First-principles data

SrTa2O6 [C2/m] by PET-OMat-S (machine-learned potential) → energy per atom referenced to the P4/mmm structure 15.41 meV/atom
AgCdAlS3 [Cm] by r2SCAN → me* 0.21 m_e